Calculated properties

formula & system & functional & remark & ¹¹⁵In quadrupole coupling C_Q (eQV_zz/h) [MHz] & EFG tensor asymmetry \\
\hline
amorphous-phase InGaZnO4 & In atom (with a share of the trapped electrons; neighbours O at 2.10, 2.18 and 2.20 Å; nearest metal Zn at 2.66 Å; 2.08 Å from the defect) at an O vacancy (charge 0; the missing O was bonded to 2 Ga and 1 Zn; nearest metals In at 2.1 Å, Zn at 2.1 Å, Ga at 2.2 Å, Ga at 2.9 Å and In at 3.2 Å) & LAK on r²SCAN geometries & such values missed their lab check, which had only other elements; a learned potential made the glass & -289 & 0.49 \\